DFT results

formula & symmetry & case & theory & result \\
\hline
Fe5Al8 & I-43m, #217 & Zn on the Al site (11-fold site), 1 in every 16 substituted & HSEsol & density of states within about 0.4 eV of the Fermi energy 0.305 states/eV per atom; spin polarisation in the vicinity of the Fermi level -18.22 %; total spin moment m_s of the cell 21.15 μB; largest single-site spin moment (m_max) 2.750 μB \\
WSe3O12 & R-3, #148 & - & SevenNet-l3i5 (machine-learned potential) & transverse sound velocity v_t of the polycrystalline aggregate 4.210 km/s; elastic Debye temperature θ_D 624.7 K \\